Calculated properties

rhombohedral Sc₂Ru₃Ni [R3̄m], substitutional Hf on the Sc site (Hf_Sc), 1 in every 8 substituted
functional: MACE-MPA-0 (machine-learned potential)
substitutional energy: -0.08 eV

tetragonal BaPtSn₃ [I4mm], substitutional Ga on the Sn site (Ga_Sn) (8-fold site), 1 in every 15 substituted
functional: optB88-vdW
remark: doubtful: it includes the strain energy of another functional's geometry
substitutional energy: 0.07 eV

TiTaPtAl3 [Amm2], Ir substituting for Pt, 1 in 6
functional: BEEF-vdW
remark: doubtful: it includes the strain energy of another functional's geometry
substitutional energy: 0.48 eV

monoclinic LiSn₂BiSe₄ [P2/m], substitutional Hf on the Bi site (Hf_Bi), 1 in every 4 substituted
functional: DFT (PBEsol)
substitutional energy: -1.76 eV

rhombohedral Mg₃ZrCu₄ [R3̄m], substitutional Mo on the Zr site (Mo_Zr), 1 in every 4 substituted
functional: DFT (PBEsol)
substitutional energy: 1.59 eV

monoclinic Y₃Sc₂In₃N₈ [Cm], substitutional Mg on the Sc site (Mg_Sc) (site 2 of 2), 1 in every 4 substituted
functional: r²SCAN+D3(BJ)-ATM
substitutional energy: 3.86 eV

hexagonal CaRu₆P₄ [P6̄m2], substitutional Se on the P site (Se_P) (9-fold site), 1 in every 12 substituted
functional: r2SCAN meta-GGA
substitutional energy: 2.18 eV

Al6Ge5 [R-3c, no. 167], Cl atom occupying an Al lattice site, site fraction 1/24
functional: HSE06 hybrid DFT
substitutional energy: 0.64 eV

orthorhombic Ba₅Au₂Ga [Fmmm], substitutional Ag on the Au site (Ag_Au), 1 in every 8 substituted
functional: r2SCAN meta-GGA
remark: doubtful: it includes the strain energy of another functional's geometry
substitutional energy: 1.14 eV

AuNi5Te8 [I-4m2], Zn substituting for Ni (4-fold site), 1 in 10
functional: r²SCAN+rVV10
substitutional energy: -0.11 eV

triclinic Ir₂Co₂PtAl₅ [P1̄], substitutional Pb on the Al site (Pb_Al) (next to 6 Al, 3 Co, 4 Ir and 1 Pt), 1 in every 15 substituted
functional: PET-OMAD-S (machine-learned potential)
substitutional energy: 3.81 eV

hexagonal YGaO3 [P63cm], Ta substituting for Ga, 1 in 6
functional: HSE06 hybrid DFT
substitutional energy: -0.61 eV